Computed values

Ni$_{2}$Si (#62), Cu$_{Si}$ by RPBE (remark: not checked against measurements) → formation energy above that of the most favorable Cu site, at the Ni-rich extreme where the formation energy of a native defect falls to zero 0.00 eV, formation energy above that of the most favorable Cu site, at the Si-rich extreme where the formation energy of a native defect falls to zero 2.13 eV, formation energy relative to the most stable Cu site, at the midpoint of the chemical potential range 0.60 eV
AlMo$_{3}$ (#223), Cu$_{Mo}$ by PBEsol (remark: not checked against measurements) → formation energy above that of the most favorable Cu site, at the Mo-rich extreme where the formation energy of a native defect falls to zero 2.30 eV, formation energy above that of the most favorable Cu site, at the Al-rich extreme where the formation energy of a native defect falls to zero 0.00 eV, formation energy relative to the most stable Cu site, at the midpoint of the chemical potential range 0.94 eV